Simulation summary

Q: What does r2SCAN give for an O atom (bonded to 2 In, 1 Ga and 1 Zn; to 1 In, 1 Ga and 1 Zn without the defect; 2.49 Å from the defect) at interstitial H (charge -1; as H on metal; nearest metals Ga at 1.6 Å, Ga at 2.4 Å, Zn at 2.4 Å, Zn at 2.9 Å and In at 3.2 Å) in amorphous In-Ga-Zn oxide (In:Ga:Zn = 5:1:6) (remark: such values missed their lab check; a learned potential made the glass; usually not the lowest form at this charge)?
A: The nuclear quadrupole coupling constant C_Q of ¹⁷O is 3.17 MHz and the EFG asymmetry parameter η is 0.30.

Task: estimate the LAK on r²SCAN geometries result for an O atom (bonded to 2 Ga and 1 Zn; 2.68 Å from the defect) at interstitial H (charge -1; as H on metal; nearest metals Ga at 1.9 Å, In at 1.9 Å, Ga at 3.2 Å, Ga at 3.2 Å and Ga at 3.4 Å) in amorphous-phase InGaZnO4 (remark: such values missed their lab check; a learned potential made the glass; usually not the lowest form at this charge; includes a lasting rearrangement of the glass).
Answer: nuclear quadrupole coupling constant C_Q of ¹⁷O 3.87 MHz

Q: What does r2SCAN give for an O atom (bonded to 2 In, 1 Ga and 1 Zn; 3.17 Å from the defect) at an O vacancy holding one H (charge -1; as H on metal; the missing O was bonded to 1 In, 1 Ga and 2 Zn; nearest metals In at 1.8 Å, Zn at 2.0 Å, Zn at 2.3 Å, Ga at 2.7 Å and Ga at 3.5 Å) in amorphous In-Ga-Zn oxide (In:Ga:Zn = 2:1:1) (remark: such values missed their lab check; a learned potential made the glass; it may ionize in a larger cell; metals trap two of the electrons, and in HSE06 such forms are almost never as stable as charge +1)?
A: The nuclear quadrupole coupling constant C_Q of ¹⁷O is -1.48 MHz and the EFG asymmetry parameter η is 0.56.

Task: estimate the r2SCAN result for an O atom (bonded to 3 In; 2.49 Å from the defect) at interstitial H (charge +1; as a hydroxyl; nearest metals Zn at 2.5 Å, Zn at 2.5 Å, In at 2.8 Å, In at 2.9 Å and In at 3.1 Å) in amorphous InZnO_x (In/Zn = 1/1) (remark: such values missed their lab check; a learned potential made the glass).
Answer: nuclear quadrupole coupling constant C_Q of ¹⁷O 5.09 MHz and EFG asymmetry parameter η 0.55